Simulation summary

We ran HSE06 hybrid DFT on delafossite CoPdO2 (R-3m) (+1.6% biaxial strain parallel to (10-10)) and found that its average DOS within approximately ±0.2 eV of the Fermi level is 0.081 states/eV per atom, its ΔE vs. the undeformed cell is 8.650 meV per atom and its mean in-plane normal stress in the tension-positive convention is 8.329 GPa.
We ran PBEsol+SOC on D019 Co3W (P63/mmc) ((0001) biaxial strain, ε∥ = -3%, ε⊥ = 0) and found that its average DOS within approximately ±0.2 eV of the Fermi level is 0.858 states/eV per atom, its maximum spin magnetic moment on a single atom is 0.240 μ_B and its maximum absolute site-resolved orbital moment m_orb is 0.008 μ_B.
We ran r²SCAN+rVV10 on YCo2Sn (Fm-3m) and found that its average DOS within approximately ±0.2 eV of the Fermi level is 0.799 states/eV per atom, its mean Fermi velocity ⟨vF⟩ is 2.689 10⁵ m/s, its spin polarisation near the Fermi level is -25.67 % and its maximum spin magnetic moment on a single atom is 0.922 μ_B.
When Sn2Au5 (P4/mmm) is calculated with HSE06 hybrid DFT, the average DOS within approximately ±0.2 eV of the Fermi level is 0.287 states/eV per atom.
When PbZnAg2Te4 (I-42m) is calculated with r2SCAN meta-GGA, the average DOS within approximately ±0.2 eV of the Fermi level is 0.300 states/eV per atom.
We ran r²SCAN+SOC on AlZr2SiGe (Imm2) and found that its average DOS within approximately ±0.2 eV of the Fermi level is 0.395 states/eV per atom.
When AgCu5 (P-62m) (on the lattice of AgZn5) is calculated with r2SCAN meta-GGA, the average DOS within approximately ±0.2 eV of the Fermi level is 0.313 states/eV per atom.
When Si5C2Ge2Sn (R3m) is calculated with r2SCAN meta-GGA, the average DOS within approximately ±0.2 eV of the Fermi level is 0.208 states/eV per atom.
When AlCu2Ir (F-43m) is calculated with BEEF-vdW, the average DOS within approximately ±0.2 eV of the Fermi level is 0.361 states/eV per atom, the mean Fermi velocity ⟨vF⟩ is 7.161 10⁵ m/s, the ħω_p (directional average) is 6.394 eV and the orientationally averaged ρλ figure of merit is 9.522 10⁻¹⁶ Ω m².
We ran LDA (VWN) on AlGa2AgLa (I-4m2) and found that its average DOS within approximately ±0.2 eV of the Fermi level is 0.260 states/eV per atom.
When Co2Pd3Mg (P-3m1) is calculated with DFT (PBEsol), the average DOS within approximately ±0.2 eV of the Fermi level is 1.212 states/eV per atom, the spin polarisation near the Fermi level is -80.61 % and the maximum spin magnetic moment on a single atom is 1.919 μ_B.
We ran DFT-LDA on Au3Ga2B (Pmm2) and found that its average DOS within approximately ±0.2 eV of the Fermi level is 0.309 states/eV per atom.
We ran OFR2 on CrAs2 (C2/m) and found that its average DOS within approximately ±0.2 eV of the Fermi level is 0.439 states/eV per atom.
We ran HSE06 hybrid DFT on Cu2Y2Te (P-6m2) and found that its average DOS within approximately ±0.2 eV of the Fermi level is 0.533 states/eV per atom.
We ran r²SCAN+rVV10 on GaAuNi2 (P4/mmm) (+1.2% biaxial strain parallel to (001)) and found that its average DOS within approximately ±0.2 eV of the Fermi level is 0.414 states/eV per atom, its mean Fermi velocity ⟨vF⟩ is 2.438 10⁵ m/s, its ΔE vs. the undeformed cell is 2.057 meV per atom and its mean in-plane normal stress in the tension-positive convention is 2.127 GPa.
We ran TPSS on TiPd2 (I4/mmm) (-3% uniaxial strain along [001], other dimensions held) and found that its average DOS within approximately ±0.2 eV of the Fermi level is 0.672 states/eV per atom, its mean Fermi velocity ⟨vF⟩ is 3.255 10⁵ m/s, its ΔE vs. the undeformed cell is 13.07 meV per atom and its uniaxial stress σ (positive in tension) is -8.799 GPa.